PBEsol run on CaPtCu4 (space group P-6m2) finished: density of states within about 0.2 eV of the Fermi level = 0.296 states/eV per atom, shear modulus (Hill average) = 53.26 GPa, Young's modulus (Hill average) = 139.7 GPa, elastic constant C11 = 180.1 GPa, elastic constant C12 = 81.69 GPa, elastic constant C13 = 89.43 GPa
r2SCAN run on InGa2P3 (space group Cmc21), +2.4% biaxial strain in the (100) plane, other dimensions held finished: calculated band gap = 1.2 eV
HSE06 run on Zr2C (space group P-31m) (remark: doubtful: it includes the strain energy of another functional's geometry) finished: formation energy = -0.6 eV per atom
r2SCAN+D3(BJ) run on TeAsBr (space group P63mc), on the lattice of TeAsCl (remark: without LO-TO splitting) finished: highest zone-center phonon frequency = 251 cm⁻¹